Relaxed structures from a DFT study of Cu on Ga's site next to Se on As's site in GaAs (F-43m)

They can include metastable forms and reference structures, such as a clean host or a free molecule. Learned potentials proposed many of the starting structures, and made any amorphous part.

A periodic cell (As127CuGa127Se, net moment 1 μB), relaxed in HSE06:
256
Lattice="-11.3671 11.3671 11.3671 11.3671 -11.3671 11.3671 11.3671 11.3671 -11.3671" pbc="T T T"
As 9.981 12.709 -9.976
Ga 11.398 8.553 -8.536
Ga 8.537 11.36 -8.535
As 7.105 7.108 -7.105
As 12.787 7.107 -7.099
As 9.946 9.939 -7.101
As 7.107 12.782 -7.106
Ga 5.688 5.687 -5.687
Ga 11.37 5.686 -5.682
Ga 8.527 8.528 -5.682
Ga 5.684 11.366 -5.683
Ga 11.364 11.362 -5.685
Ga 8.525 14.203 -5.686
As 7.112 4.268 -4.268
As 12.788 4.263 -4.261
As 4.266 7.108 -4.265
As 9.947 7.105 -4.261
As 7.103 9.947 -4.26
As 4.262 12.791 -4.261
As 9.945 12.786 -4.261
Ga 5.704 2.844 -2.846
Ga 11.369 2.841 -2.841
Ga 2.844 5.694 -2.844
Ga 8.531 5.686 -2.84
Ga 14.209 5.682 -2.839
Ga 5.684 8.529 -2.839
Ga 11.369 8.526 -2.841
Ga 2.84 11.37 -2.839
Ga 8.522 11.37 -2.84
Ga 5.678 14.215 -2.839
Ga 2.828 17.072 -2.828
Se 1.435 1.432 -1.434
As 7.113 1.42 -1.422
As 12.789 1.42 -1.42
As 4.279 4.272 -1.437
As 9.949 4.263 -1.419
As 15.629 4.259 -1.419
As 1.42 7.104 -1.42
As 7.107 7.107 -1.421
As 12.789 7.104 -1.419
As 4.261 9.948 -1.419
As 9.945 9.947 -1.42
As 1.42 12.793 -1.42
As 7.1 12.792 -1.419
As 4.255 15.641 -1.419
As 1.407 18.504 -1.407
Ga 5.69 0.005 0
Ga 11.368 0 0
Ga 17.053 -0.005 0.003
Ga 8.531 2.843 0.002
Ga 14.209 2.84 0.004
Ga 19.914 2.78 0.007
Ga 2.891 2.875 0.017
Ga 0.003 5.678 -0.002
Ga 5.692 5.689 0.004
Ga 11.369 5.685 0.002
Ga 17.06 5.668 0
Ga 2.841 8.526 0.001
Ga 8.526 8.528 0.002
Ga 0 11.37 0
Ga 5.681 11.37 0.002
Ga 2.838 14.217 0.003
Ga -0.007 17.07 0.008
Ga 2.794 19.936 0.045
Cu 0.002 22.68 -0.002
As 7.104 -1.421 1.423
As 12.788 -1.42 1.422
As 1.381 -1.34 1.435
As 4.255 1.401 1.428
As 9.948 1.421 1.424
As 15.629 1.419 1.422
As 1.408 4.241 1.417
As 18.486 4.239 1.416
As 7.106 4.26 1.421
As 12.788 4.265 1.425
As -1.42 7.096 1.421
As 4.259 7.099 1.42
As 9.946 7.105 1.422
As 1.417 9.945 1.419
As 7.102 9.946 1.421
As -1.419 12.792 1.42
As 4.261 12.792 1.422
As 9.943 12.788 1.42
As 1.419 15.64 1.421
As -1.42 18.5 1.42
Ga 5.683 -2.844 2.848
Ga 11.366 -2.839 2.841
Ga 17.05 -2.839 2.84
Ga 8.525 0 2.844
Ga 14.208 0.002 2.845
Ga -0.007 2.782 2.824
Ga 5.68 2.839 2.838
Ga 11.367 2.845 2.846
Ga 17.054 2.836 2.843
Ga -2.838 5.666 2.839
Ga 2.841 5.67 2.836
Ga 8.526 5.683 2.843
Ga 14.21 5.685 2.846
Ga -0.001 8.52 2.84
Ga 5.68 8.523 2.841
Ga 11.367 8.527 2.843
Ga -2.837 11.367 2.838
Ga 2.836 11.369 2.837
Ga 8.524 11.367 2.842
Ga 0.001 14.216 2.84
Ga 5.684 14.212 2.844
Ga -2.832 17.069 2.833
Ga 2.84 17.058 2.846
Ga 2.843 -0.042 2.862
As 7.108 -4.265 4.266
As 12.789 -4.26 4.26
As 4.285 -1.425 4.287
As 9.946 -1.421 4.266
As 15.628 -1.42 4.264
As 1.432 1.41 4.27
As 7.103 1.421 4.263
As 12.787 1.424 4.268
As -1.415 4.24 4.25
As 4.261 4.257 4.263
As 9.947 4.268 4.268
As 15.631 4.263 4.264
As -4.26 7.096 4.26
As 1.419 7.094 4.256
As 7.102 7.102 4.259
As 12.788 7.11 4.269
As -1.421 9.944 4.261
As 4.252 9.944 4.253
As 9.945 9.946 4.264
As -4.257 12.791 4.257
As 1.419 12.79 4.26
As 7.105 12.788 4.265
As -1.42 15.638 4.258
As 4.262 15.631 4.264
Ga 5.685 -5.686 5.686
Ga 2.845 -2.847 5.687
Ga 8.527 -2.844 5.687
Ga 14.207 -2.838 5.684
Ga 5.695 -0.001 5.698
Ga 11.365 0.003 5.687
Ga 2.841 2.837 5.688
Ga 8.524 2.844 5.684
Ga 14.207 2.848 5.689
Ga -5.685 5.685 5.686
Ga 0.001 5.669 5.676
Ga 5.682 5.682 5.683
Ga 11.364 5.694 5.693
Ga -2.841 8.52 5.681
Ga 2.839 8.519 5.678
Ga 8.519 8.523 5.684
Ga -5.672 11.363 5.673
Ga 0.001 11.366 5.68
Ga 5.67 11.366 5.672
Ga -2.834 14.213 5.677
Ga 2.84 14.21 5.683
As 4.266 -4.267 7.11
As 9.948 -4.268 7.108
As 1.423 -1.422 7.106
As 7.114 -1.423 7.115
As 12.787 -1.42 7.107
As 4.266 1.42 7.11
As 9.946 1.425 7.107
As -4.264 4.263 7.104
As 1.42 4.259 7.107
As 7.104 4.264 7.105
As 12.787 4.273 7.112
As -7.109 7.11 7.109
As -1.421 7.097 7.099
As 4.257 7.1 7.101
As 9.944 7.119 7.114
As -4.263 9.945 7.105
As 1.42 9.943 7.1
As 7.081 9.941 7.082
As 12.768 9.953 7.119
As -7.087 12.805 7.087
As -1.418 12.789 7.101
As 4.258 12.787 7.101
As 9.94 12.768 7.112
As 7.105 15.624 7.107
Ga 8.531 -5.698 8.527
Ga 5.69 -2.848 8.529
Ga 11.366 -2.841 8.526
Ga 2.844 -0.003 8.526
Ga 8.53 0.002 8.532
Ga -0.004 2.841 8.526
Ga 5.685 2.843 8.528
Ga 11.364 2.849 8.529
Ga -2.846 5.686 8.525
Ga 2.84 5.682 8.526
Ga 8.521 5.691 8.527
Ga -5.693 8.534 8.529
Ga 0.001 8.521 8.521
Ga 5.68 8.52 8.522
Ga 8.506 11.323 8.524
Ga -8.478 11.352 8.478
Ga -2.836 11.366 8.521
Ga 2.842 11.364 8.524
Ga 5.68 14.203 8.527
Ga 11.32 8.567 8.571
As 7.112 -4.273 9.949
As 4.267 -1.424 9.948
As 1.421 1.42 9.946
As 7.108 1.423 9.949
As -1.425 4.265 9.947
As 4.261 4.262 9.947
As 9.947 4.273 9.949
As -4.269 7.111 9.947
As 1.42 7.104 9.946
As 7.1 7.106 9.947
As -1.42 9.944 9.944
As 4.262 9.945 9.945
As 7.099 12.776 9.936
As 9.951 -7.127 9.959
As 9.948 -1.422 9.95
As -7.119 9.954 9.966
As 9.936 10.025 9.986
Ga 8.538 8.553 11.334
Ga 2.847 -2.846 11.367
Ga 8.528 -2.847 11.369
Ga 0 0 11.366
Ga 5.687 -0.001 11.366
Ga -2.846 2.845 11.367
Ga 2.841 2.841 11.365
Ga 8.528 2.849 11.366
Ga -5.694 5.695 11.37
Ga -0.002 5.685 11.366
Ga 5.683 5.686 11.365
Ga -2.843 8.527 11.367
Ga 2.842 8.526 11.366
As 4.269 -4.271 12.788
As 1.423 -1.423 12.787
As 7.106 -1.424 12.788
As 4.266 1.422 12.786
As -4.268 4.269 12.788
As 1.42 4.263 12.786
As 7.109 4.271 12.787
As -7.115 7.12 12.79
As -1.422 7.105 12.788
As 4.261 7.106 12.787
As 7.103 9.939 12.788
Ga 5.686 -2.847 14.209
Ga 2.847 -0.001 14.204
Ga -0.001 2.843 14.204
Ga 5.69 2.846 14.202
Ga -2.843 5.684 14.209
Ga 2.841 5.686 14.204
As 4.263 -1.422 15.63
As 1.422 1.42 15.622
As -1.421 4.26 15.629
As 4.268 4.268 15.622
Ga 0.001 0.005 17.044
Ga 2.846 2.844 17.03
Ga -0.003 5.689 17.042
Ga 2.838 -2.833 17.06
Ga -2.837 2.839 17.055
As 1.437 4.272 18.456
Ga -0.017 2.875 19.843

A periodic cell (As127CuGa127Se, charge -1), relaxed in HSE06:
256
Lattice="-11.3671 11.3671 11.3671 11.3671 -11.3671 11.3671 11.3671 11.3671 -11.3671" pbc="T T T"
Cu 11.362 11.362 -11.362
Ga 11.417 8.561 -8.561
Ga 8.561 11.417 -8.561
As 7.11 7.11 -7.11
As 12.785 7.105 -7.105
As 9.951 9.951 -7.129
As 7.105 12.786 -7.105
Ga 5.692 5.692 -5.692
Ga 11.375 5.686 -5.686
Ga 8.54 8.54 -5.702
Ga 14.212 8.518 -5.686
Ga 5.686 11.375 -5.686
Ga 11.364 11.364 -5.702
Ga 8.518 14.212 -5.686
As 7.11 4.267 -4.267
As 12.789 4.261 -4.261
As 18.475 4.255 -4.255
As 4.267 7.11 -4.267
As 9.947 7.108 -4.269
As 7.108 9.947 -4.269
As 4.261 12.789 -4.261
As 4.255 18.475 -4.255
Ga 5.697 2.844 -2.845
Ga 11.371 2.84 -2.84
Ga 17.064 2.825 -2.825
Ga 2.844 5.697 -2.844
Ga 8.532 5.689 -2.846
Ga 14.213 5.678 -2.838
Ga 5.689 8.532 -2.846
Ga 11.37 8.526 -2.847
Ga 2.84 11.371 -2.84
Ga 8.526 11.37 -2.847
Ga 5.678 14.213 -2.838
Ga 2.825 17.064 -2.825
Se 1.429 1.429 -1.429
As 7.106 1.42 -1.42
As 12.791 1.419 -1.419
As 18.49 1.415 -1.415
As 4.272 4.272 -1.433
As 9.948 4.264 -1.421
As 15.633 4.259 -1.419
As 1.42 7.106 -1.42
As 7.107 7.107 -1.423
As 12.788 7.104 -1.422
As 4.264 9.948 -1.421
As 9.946 9.946 -1.424
As 1.419 12.791 -1.419
As 7.104 12.788 -1.422
As 4.259 15.633 -1.419
As 1.415 18.49 -1.415
Ga 5.676 0.002 -0.002
Ga 11.369 -0.001 0.001
Ga 17.07 -0.003 0.003
Ga 8.527 2.843 -0.001
Ga 14.215 2.84 0.005
Ga 2.873 2.873 0.017
Ga 0.002 5.676 -0.002
Ga 5.689 5.689 0.001
Ga 11.369 5.684 0.001
Ga 17.047 5.684 0.007
Ga 2.843 8.527 -0.001
Ga 8.528 8.528 0
Ga -0.001 11.369 0.001
Ga 5.684 11.369 0.001
Ga 2.84 14.215 0.005
Ga 5.684 17.047 0.007
Ga -0.003 17.07 0.003
Ga 19.907 2.801 0.067
Ga 2.801 19.906 0.067
As 1.378 -1.367 1.367
As 7.097 -1.423 1.423
As 12.791 -1.421 1.421
As 18.496 -1.416 1.416
As -1.367 1.377 1.367
As 4.241 1.396 1.425
As 9.945 1.418 1.42
As 15.636 1.42 1.422
As 1.396 4.241 1.426
As 7.101 4.258 1.42
As 12.789 4.264 1.423
As 18.462 4.27 1.422
As -1.423 7.097 1.423
As 4.258 7.101 1.42
As 9.946 7.104 1.423
As 1.418 9.945 1.42
As 7.104 9.946 1.423
As -1.421 12.791 1.421
As 4.264 12.789 1.423
As 1.42 15.636 1.422
As -1.416 18.496 1.416
As 4.27 18.462 1.423
Ga 5.677 -2.849 2.849
Ga 11.367 -2.839 2.839
Ga 17.069 -2.827 2.827
Ga 2.801 -0.067 2.828
Ga 8.52 -0.002 2.84
Ga 14.214 0.003 2.841
Ga -0.067 2.801 2.828
Ga 5.667 2.833 2.831
Ga 11.367 2.839 2.84
Ga 17.054 2.845 2.849
Ga -2.849 5.677 2.849
Ga 2.833 5.667 2.831
Ga 8.522 5.68 2.841
Ga 14.207 5.689 2.849
Ga -0.002 8.52 2.84
Ga 5.68 8.522 2.841
Ga 11.365 8.527 2.847
Ga -2.839 11.367 2.839
Ga 2.839 11.367 2.84
Ga 8.527 11.365 2.847
Ga 0.003 14.214 2.841
Ga 5.689 14.207 2.849
Ga -2.827 17.069 2.827
Ga 2.845 17.053 2.849
As 1.415 1.415 4.244
As 7.107 -4.267 4.267
As 12.79 -4.26 4.26
As 4.27 -1.422 4.272
As 9.945 -1.421 4.263
As 15.636 -1.42 4.259
As 7.096 1.418 4.258
As 12.789 1.421 4.263
As -1.422 4.27 4.272
As 4.255 4.255 4.259
As 9.945 4.257 4.258
As 15.626 4.265 4.267
As -4.267 7.107 4.267
As 1.418 7.096 4.258
As 7.101 7.101 4.26
As 12.785 7.109 4.271
As -1.421 9.945 4.263
As 4.257 9.945 4.258
As 9.945 9.945 4.27
As -4.26 12.79 4.26
As 1.421 12.789 4.263
As 7.109 12.785 4.271
As -1.42 15.636 4.259
As 4.266 15.626 4.267
Ga 5.688 -5.69 5.69
Ga 11.366 -5.678 5.678
Ga 8.526 -2.845 5.687
Ga 14.213 -2.835 5.678
Ga 5.684 -0.007 5.688
Ga 11.366 0.002 5.683
Ga 2.825 2.825 5.67
Ga 8.518 2.84 5.678
Ga 14.205 2.846 5.689
Ga -5.69 5.688 5.69
Ga -0.007 5.684 5.688
Ga 5.677 5.677 5.679
Ga 11.36 5.68 5.683
Ga -2.845 8.526 5.687
Ga 2.84 8.518 5.678
Ga 8.518 8.518 5.69
Ga -5.678 11.366 5.678
Ga 0.002 11.366 5.683
Ga 5.68 11.36 5.683
Ga -2.835 14.213 5.678
Ga 2.846 14.205 5.689
As 12.8 -7.095 7.095
As 4.266 -4.267 7.108
As 9.947 -4.267 7.109
As 1.42 -1.422 7.098
As 7.109 -1.422 7.11
As 12.789 -1.419 7.104
As -1.422 1.42 7.098
As 4.259 1.419 7.101
As 9.944 1.422 7.103
As -4.267 4.265 7.108
As 1.419 4.259 7.101
As 7.1 4.259 7.102
As 12.786 4.266 7.108
As -1.422 7.109 7.11
As 4.259 7.1 7.102
As 9.945 7.095 7.097
As -4.266 9.947 7.109
As 1.422 9.944 7.103
As 7.095 9.945 7.097
As 12.763 9.942 7.127
As -7.095 12.8 7.095
As -1.419 12.789 7.103
As 4.266 12.786 7.108
As 9.942 12.763 7.127
Ga 11.35 -8.494 8.494
Ga 8.536 -5.7 8.534
Ga 5.689 -2.849 8.527
Ga 11.368 -2.84 8.524
Ga 2.84 -0.005 8.519
Ga 8.527 0 8.528
Ga -0.005 2.84 8.519
Ga 5.678 2.838 8.521
Ga 11.362 2.848 8.527
Ga -2.849 5.689 8.527
Ga 2.838 5.678 8.521
Ga 8.518 5.686 8.522
Ga -5.7 8.536 8.534
Ga 0 8.527 8.528
Ga 5.687 8.518 8.522
Ga -8.494 11.35 8.494
Ga -2.84 11.368 8.524
Ga 2.848 11.362 8.528
Ga 11.301 8.539 8.566
Ga 8.539 11.3 8.566
As 7.109 -4.271 9.949
As 4.264 -1.423 9.945
As 9.947 -1.422 9.949
As 1.419 1.419 9.943
As 7.104 1.422 9.946
As -1.423 4.264 9.945
As 4.261 4.261 9.946
As 9.945 4.269 9.947
As -4.271 7.109 9.949
As 1.422 7.104 9.946
As 7.106 7.106 9.949
As -1.422 9.947 9.949
As 4.269 9.945 9.947
As 9.942 -7.126 9.971
As -7.126 9.942 9.971
As 10 10 9.989
Ga 8.562 8.561 11.317
Ga 2.839 -2.84 11.367
Ga 8.527 -2.847 11.369
Ga -0.001 -0.001 11.365
Ga 5.684 -0.001 11.365
Ga -2.84 2.839 11.367
Ga 2.84 2.84 11.363
Ga 8.526 2.847 11.364
Ga -0.001 5.684 11.365
Ga 5.686 5.686 11.359
Ga -2.847 8.527 11.369
Ga 2.847 8.526 11.364
As 4.257 -4.258 12.79
As 1.418 -1.42 12.789
As 7.104 -1.422 12.789
As -1.42 1.418 12.789
As 4.264 1.422 12.786
As -4.258 4.257 12.79
As 1.421 4.264 12.786
As 7.108 4.269 12.787
As -1.423 7.104 12.789
As 4.269 7.108 12.787
Ga 5.68 -2.841 14.212
Ga 2.843 0.001 14.208
Ga 0.001 2.843 14.208
Ga 5.689 2.846 14.202
Ga -2.841 5.68 14.212
Ga 2.846 5.689 14.202
As 4.258 -1.42 15.634
As 1.42 1.42 15.628
As -1.42 4.258 15.634
As 4.267 4.267 15.625
Ga 2.845 2.845 17.038
Ga 2.833 -2.831 17.067
Ga 0.002 0.002 17.058
Ga -2.831 2.833 17.067

A periodic cell (As127CuGa127Se, net moment 1 μB), relaxed in DD-r2SCAN (8.6% exact exchange):
256
Lattice="-11.3151 11.3151 11.3151 11.3151 -11.3151 11.3151 11.3151 11.3151 -11.3151" pbc="T T T"
As 9.94 12.65 -9.937
Ga 11.346 8.515 -8.5
Ga 8.501 11.313 -8.5
As 7.073 7.076 -7.073
As 12.728 7.075 -7.068
As 9.9 9.895 -7.071
As 7.074 12.723 -7.074
Ga 5.661 5.661 -5.662
Ga 11.318 5.66 -5.657
Ga 8.488 8.489 -5.658
Ga 5.658 11.314 -5.658
Ga 11.312 11.31 -5.66
Ga 8.485 14.138 -5.66
As 7.079 4.248 -4.248
As 12.729 4.243 -4.242
As 4.245 7.075 -4.246
As 9.901 7.073 -4.242
As 7.07 9.901 -4.241
As 4.242 12.731 -4.242
As 9.899 12.727 -4.242
Ga 11.317 2.828 -2.828
Ga 2.831 5.668 -2.831
Ga 8.491 5.66 -2.828
Ga 14.144 5.655 -2.827
Ga 5.657 8.489 -2.827
Ga 11.316 8.487 -2.829
Ga 2.826 11.317 -2.827
Ga 8.483 11.317 -2.828
Ga 5.652 14.149 -2.827
Ga 2.815 16.992 -2.816
As 12.73 1.413 -1.414
As 9.903 4.243 -1.414
As 15.557 4.239 -1.413
As 4.257 4.25 -1.43
As 1.413 7.071 -1.414
As 7.074 7.073 -1.415
As 12.73 7.071 -1.413
As 4.241 9.901 -1.413
As 9.899 9.901 -1.414
As 1.413 12.734 -1.414
As 7.067 12.732 -1.413
As 4.236 15.568 -1.413
As 1.4 18.417 -1.402
Ga 5.663 0.005 0
Ga 11.316 -0.001 0
Ga 8.491 2.829 0.001
Ga 14.143 2.827 0.004
Ga 19.823 2.767 0.011
Ga 2.875 2.861 0.019
Ga 16.981 5.643 0
Ga 0.002 5.652 -0.003
Ga 5.665 5.662 0.003
Ga 11.316 5.658 0.002
Ga 2.828 8.486 0.001
Ga 8.487 8.488 0.001
Ga 0 11.317 0
Ga 5.654 11.317 0.002
Ga 2.825 14.151 0.003
Ga -0.007 16.991 0.007
Ga 2.782 19.843 0.043
Cu -0.004 22.576 0.002
As 7.071 -1.415 1.416
As 12.729 -1.414 1.415
As 1.372 -1.335 1.419
As 4.234 1.394 1.421
As 9.902 1.414 1.417
As 15.557 1.412 1.415
As 1.4 4.221 1.411
As 7.072 4.24 1.414
As 12.729 4.245 1.418
As 18.4 4.221 1.409
As -1.414 7.063 1.414
As 4.239 7.067 1.413
As 9.9 7.072 1.415
As 1.41 9.899 1.413
As 7.069 9.9 1.414
As -1.413 12.733 1.413
As 4.241 12.733 1.415
As 9.897 12.729 1.413
As 1.412 15.567 1.414
As -1.413 18.415 1.413
Ga 5.657 -2.831 2.835
Ga 11.313 -2.827 2.828
Ga 16.973 -2.826 2.826
Ga 2.826 -0.044 2.845
Ga 8.486 -0.001 2.83
Ga 14.143 0.002 2.832
Ga -0.012 2.769 2.809
Ga 5.653 2.826 2.825
Ga 11.315 2.831 2.833
Ga 16.976 2.823 2.829
Ga -2.826 5.641 2.826
Ga 2.827 5.643 2.823
Ga 8.486 5.657 2.829
Ga 14.145 5.659 2.833
Ga -0.002 8.481 2.827
Ga 5.654 8.484 2.827
Ga 11.315 8.488 2.829
Ga -2.825 11.314 2.825
Ga 2.823 11.316 2.824
Ga 8.484 11.314 2.829
Ga 5.657 14.146 2.831
Ga 0.001 14.15 2.827
Ga -2.82 16.99 2.819
Ga 2.827 16.98 2.833
As 7.075 -4.246 4.246
As 12.73 -4.242 4.241
As 9.9 -1.415 4.246
As 15.556 -1.414 4.244
As 1.423 1.404 4.248
As 7.07 1.414 4.243
As 12.728 1.417 4.248
As -1.41 4.222 4.231
As 4.241 4.237 4.243
As 9.9 4.248 4.248
As 15.559 4.243 4.244
As -4.241 7.064 4.24
As 1.412 7.061 4.236
As 7.069 7.069 4.24
As 12.729 7.077 4.249
As -1.415 9.898 4.242
As 4.233 9.898 4.234
As 9.898 9.9 4.244
As -4.238 12.732 4.238
As 1.412 12.731 4.241
As 7.072 12.729 4.245
As -1.414 15.566 4.239
As 4.242 15.559 4.244
As 4.263 -1.419 4.265
Ga -5.648 11.311 5.647
Ga 5.644 11.313 5.647
Ga 5.659 -5.66 5.659
Ga 2.832 -2.834 5.66
Ga 8.487 -2.831 5.661
Ga 14.142 -2.826 5.657
Ga 5.667 -0.002 5.671
Ga 11.313 0.002 5.66
Ga 2.827 2.822 5.661
Ga 8.484 2.831 5.657
Ga 14.142 2.834 5.663
Ga 0 5.643 5.65
Ga -5.659 5.658 5.659
Ga 5.655 5.655 5.656
Ga 11.312 5.667 5.666
Ga -2.828 8.481 5.655
Ga 2.826 8.48 5.652
Ga 8.48 8.484 5.657
Ga 0.001 11.314 5.654
Ga -2.822 14.148 5.651
Ga 2.826 14.145 5.657
As 4.246 -4.247 7.077
As 9.902 -4.249 7.075
As 1.416 -1.416 7.073
As 7.081 -1.417 7.082
As 12.728 -1.414 7.074
As 4.246 1.413 7.076
As 9.9 1.417 7.074
As -4.245 4.243 7.071
As 1.413 4.239 7.073
As 7.071 4.244 7.072
As 12.728 4.253 7.079
As -7.077 7.077 7.076
As -1.415 7.065 7.067
As 4.238 7.068 7.069
As 9.898 7.085 7.081
As -4.244 9.899 7.072
As 1.413 9.897 7.068
As 7.05 9.896 7.051
As 12.709 9.907 7.085
As -7.057 12.746 7.056
As -1.412 12.73 7.069
As 4.239 12.728 7.069
As 9.894 12.709 7.08
As 7.072 15.552 7.074
Ga -8.441 11.298 8.44
Ga 8.492 -5.672 8.488
Ga 5.663 -2.835 8.489
Ga 11.314 -2.829 8.487
Ga 2.83 -0.004 8.486
Ga 8.491 0.001 8.492
Ga -0.004 2.827 8.487
Ga 5.658 2.83 8.488
Ga 11.312 2.835 8.49
Ga -2.833 5.659 8.485
Ga 2.827 5.655 8.486
Ga 8.482 5.664 8.488
Ga -5.667 8.494 8.489
Ga 0.001 8.482 8.482
Ga 5.654 8.481 8.483
Ga 11.27 8.526 8.53
Ga -2.824 11.314 8.482
Ga 2.829 11.311 8.485
Ga 8.47 11.27 8.488
Ga -5.638 14.146 8.482
Ga 5.655 14.137 8.488
As 9.904 -7.094 9.914
As 7.079 -4.254 9.903
As 4.247 -1.418 9.902
As 9.902 -1.416 9.904
As 1.414 1.413 9.9
As 7.074 1.416 9.903
As -1.418 4.245 9.901
As 4.242 4.243 9.901
As 9.901 4.252 9.903
As -4.25 7.078 9.901
As 1.413 7.071 9.9
As 7.068 7.074 9.902
As -7.086 9.907 9.92
As -1.414 9.898 9.899
As 4.242 9.899 9.899
As 9.897 9.978 9.941
Se -9.895 12.732 9.895
As -4.236 12.728 9.9
As 7.068 12.718 9.891
Ga 2.833 -2.833 11.314
Ga 8.488 -2.834 11.316
Ga 0 -0.001 11.314
Ga 5.661 -0.001 11.314
Ga -2.834 2.832 11.315
Ga 2.828 2.828 11.313
Ga 8.488 2.835 11.314
Ga -5.668 5.668 11.318
Ga -0.002 5.658 11.314
Ga 5.657 5.66 11.312
Ga -2.83 8.488 11.315
Ga 2.829 8.487 11.314
Ga 8.5 8.515 11.283
Ga 5.66 11.31 11.318
As 4.249 -4.251 12.729
As 1.416 -1.417 12.728
As 7.073 -1.417 12.73
As 4.246 1.415 12.727
As -4.249 4.248 12.729
As 1.413 4.243 12.727
As 7.076 4.251 12.728
As -7.083 7.087 12.732
As -1.416 7.072 12.729
As 4.242 7.073 12.728
As 7.071 9.895 12.729
Ga 5.66 -2.834 14.143
Ga 2.833 -0.001 14.138
Ga -0.002 2.829 14.139
Ga 5.664 2.833 14.137
Ga -2.83 5.657 14.144
Ga 2.828 5.66 14.138
As 4.243 -1.416 15.558
As 1.415 1.413 15.55
As -1.415 4.24 15.557
As 4.248 4.248 15.551
Ga 2.825 -2.821 16.981
Ga 0 0.005 16.966
Ga -2.825 2.826 16.977
Ga 2.832 2.831 16.953
Ga -0.003 5.662 16.965
As 1.429 4.25 18.373
Ga -0.019 2.861 19.754
